{"compound": "CsTl₂InCl₄", "space_group": "P2/m", "method": "r2SCAN+rVV10", "energy separation ΔE to the next valence band [eV]": 0.80}
{"compound": "Zr₈MoSn₂", "space_group": "Immm", "method": "r2SCAN", "resistivity–mean free path product along the worst axis [×10⁻¹⁶ Ω m²]": 29.7, "transport spin polarization Pt [%]": -2}